{"compound": "FeB-type YCu (1 0 1)", "space_group": "Pnma", "method": "DFT-r2SCAN", "surface energy [J/m²]": 1.21}